Computed values

According to r2SCAN+rVV10, a gain peak (mostly the antisymmetric deformation of CH3 bonded to C) in the infrared difference spectrum (after less before, reacting groups only, field normal to the surface, 20 cm-1 line width) of the step O-SiMe3* + ZnEt2 → O-ZnEt* + SiMe3Et (earlier: SiMe3(NMe2) binds at O-H and loses NMe2 as HNMe2) on (101)-oriented alpha-cristobalite SiO2 with 4.9 Q3 Si-OH surface sites per nm² (supercell cross-section 1.6 nm²) (remark: such values missed their lab check in r2SCAN+rVV10; the product may have lower forms) has an ω_harm of 1504 1/cm.